Simulation summary

At the scalar-relativistic r2SCAN level, a two-atom system of uncharged Ne and Re in free space (putative electronic ground state) shows an energy of the highest occupied orbital at an internuclear distance of 3.25 Å of -4.83 eV. At the scalar-relativistic r2SCAN level, a two-atom system of uncharged Se and Bi in free space (putative electronic ground state) shows an energy of the highest occupied orbital at an internuclear distance of 1.4 Å of -2.90 eV, an energy of the highest occupied orbital at an internuclear distance of 1.5 Å of -3.04 eV, an energy of the highest occupied orbital at an internuclear distance of 1.6 Å of -3.18 eV, an energy of the highest occupied orbital at an internuclear distance of 1.8 Å of -3.52 eV, an energy of the highest occupied orbital at an internuclear distance of 2 Å of -3.88 eV and an energy of the highest occupied orbital at an internuclear distance of 2.2 Å of -4.25 eV. According to scalar-relativistic r2SCAN, an isolated pair of neutral Ti and Ga atoms (lowest electronic state found) has an energy of the highest occupied orbital at an internuclear distance of 2 Å of -3.98 eV and an energy of the highest occupied orbital at an internuclear distance of 2.2 Å of -3.93 eV. At the scalar-relativistic r2SCAN level, a two-atom system of uncharged Nb and Rh in free space (putative electronic ground state) shows an energy of the highest occupied orbital at an internuclear distance of 0.7 Å of -4.30 eV, an energy of the highest occupied orbital at an internuclear distance of 0.8 Å of -4.14 eV, an energy of the highest occupied orbital at an internuclear distance of 0.9 Å of -4.01 eV, an energy of the highest occupied orbital at an internuclear distance of 1 Å of -4.03 eV, an energy of the highest occupied orbital at an internuclear distance of 1.1 Å of -4.04 eV and an energy of the highest occupied orbital at an internuclear distance of 1.2 Å of -3.45 eV.